When tetragonal BeGe2N4Zn [I-4] is calculated with r²SCAN, the lowest optical phonon frequency at Γ (imaginary shown as negative) is 201.9 cm^-1, the direction-averaged lattice contribution to the thermal conductivity at 300 K is 49.77 W/(m K), the κ_ph(300 K) perpendicular to the c axis is 47.17 W/(m K), the c-axis lattice thermal conductivity at 300 K is 54.97 W/(m K) and the κ_l,avg (300 K, no isotope scattering) is 59.20 W/(m K).

We ran r²SCAN on CuPt-ordered Ga0.5Al0.5As (pressure: 2 GPa) and found that its lowest optical phonon frequency at Γ (imaginary shown as negative) is 65.08 cm^-1, its direction-averaged lattice contribution to the thermal conductivity at 300 K is 45.86 W/(m K), its κ_ph(300 K) perpendicular to the c axis is 47.87 W/(m K), its c-axis lattice thermal conductivity at 300 K is 41.84 W/(m K) and its κ_l,avg (300 K, no isotope scattering) is 46.63 W/(m K). Experiment gives Ga0.5Al0.5As (alloy, F-43m) at ambient pressure a thermal conductivity of 11 W/(m K) (alloy).

We ran r²SCAN on tetragonal SbSn7 [I-42m] and found that its lowest optical phonon frequency at Γ (imaginary shown as negative) is 14.73 cm^-1.

When cubic La4O [Pm-3m] (-1.6% (110) biaxial strain) is calculated with PET-OMat-S (machine-learned potential), the lowest optical phonon frequency at Γ (imaginary shown as negative) is 70.96 cm^-1.

When Mg3BN3 [P4/mmm] is calculated with LDA, the lowest optical phonon frequency at Γ (imaginary shown as negative) is 144.1 cm^-1.

We ran PET-OMat-S (machine-learned potential) on NbVAu2 [P4/mmm] (+1.5% biaxial strain in the (110) plane) and found that its lowest optical phonon frequency at Γ (imaginary shown as negative) is 61.21 cm^-1.

We ran HSE06 on KAuCl2 [P63/mmc] and found that its lowest optical phonon frequency at Γ (imaginary shown as negative) is 11.28 cm^-1.

When trigonal AsNOTh2 [P3m1] (+1% (0001) biaxial strain) is calculated with r²SCAN, the lowest optical phonon frequency at Γ (imaginary shown as negative) is 89.51 cm^-1, the average ε_∞ is 8.544 and the polarization-averaged long-wavelength refractive index is 2.923.

When cubic CdNi4Yb [F-43m] (-3% (111) biaxial strain) is calculated with SevenNet-0 (machine-learned potential), the lowest optical phonon frequency at Γ (imaginary shown as negative) is 98.18 cm^-1.

We ran PBEsol on cubic Ag7Cu [Fm-3m] and found that its lowest optical phonon frequency at Γ (imaginary shown as negative) is 58.96 cm^-1, its λ_e-ph is 0.146 and its electronic mean free path at T = 300 K is 40.82 nm.

We ran PBEsol on monoclinic As2In2KORb [Cm] (sheared by +2.25% between the [010] and [100] axes) and found that its lowest optical phonon frequency at Γ (imaginary shown as negative) is 64.43 cm^-1.

We ran r²SCAN on tetragonal CuAlSe2 (copper aluminum diselenide) [P42/m] and found that its lowest optical phonon frequency at Γ (imaginary shown as negative) is 48.56 cm^-1.